PbAu<sub>3</sub>O<sub>6</sub> [R-3, #148] by DFT-HSE06 (remark: without spin-orbit coupling) -> calculated electronic band gap 0.00 eV
Mg<sub>2</sub>Al<sub>2</sub>Se<sub>3</sub>S<sub>2</sub> [P-3m1, #164] by G0W0 with spin-orbit coupling -> calculated electronic band gap 2.95 eV
Cu<sub>2</sub>SnTe<sub>3</sub> [Imm2, #44] by DFT-r2SCAN -> calculated electronic band gap 0.00 eV
orthorhombic Gd<sub>2</sub>Mo<sub>3</sub>O<sub>12</sub> by DFT-HSE06 -> calculated electronic band gap 5.10 eV
Ag6GeO4(SO4) [I41/amd] by DFT-HSE06 -> calculated electronic band gap 0.88 eV
In<sub>2</sub>TeSe<sub>4</sub> [I4/m, #87] by an optimally tuned hybrid with spin-orbit coupling -> calculated electronic band gap 2.19 eV
Mg<sub>26</sub>CdSe<sub>27</sub> [Fm-3m, #225] by B3LYP -> calculated electronic band gap 2.89 eV
WBe8Ge4Si3P16 [I-4] by DFT-HSE06 -> calculated electronic band gap 0.58 eV
CaHf<sub>15</sub>O<sub>31</sub> [P1, #1] by DFT-HSE06 -> calculated electronic band gap 4.89 eV
LiScSi<sub>2</sub>O<sub>6</sub> clinopyroxene [C2/c, #15] by DD-r2SCANH -> calculated electronic band gap 9.21 eV
CdGa2Se2 [R-3m] by rev-vdW-DF2 -> calculated electronic band gap 0.29 eV
Sc<sub>3</sub>SbTe<sub>2</sub> [R-3m, #166] by DFT-PBEsol -> calculated electronic band gap 0.00 eV